DFT results

According to SCAN+rVV10, BaSrCu2Ga2 (#164) has a D(E) averaged from about 0.2 eV below to about 0.2 eV above E_F of 0.869 states/eV per atom. At the DFT-PBEsol level, TiPdTe4 (P-3m1) (remark: doubtful: the average over energy may be far from the value at the Fermi level itself, and can even change the other way) shows a D(E) averaged from about 0.2 eV below to about 0.2 eV above E_F of 0.549 states/eV per atom. According to DFT-HSE06, W2TiSi2C5 (#160) (+3% uniaxial strain parallel to [0001]) has a D(E) averaged from about 0.2 eV below to about 0.2 eV above E_F of 0.253 states/eV per atom, a strain energy of 11.72 meV per atom and a uniaxial stress (tension positive) of 10.78 GPa. According to HSE06+D3(BJ), ReMoS3Te (#156) (under an applied pressure of 1.5 GPa) has a D(E) averaged from about 0.2 eV below to about 0.2 eV above E_F of 0.268 states/eV per atom.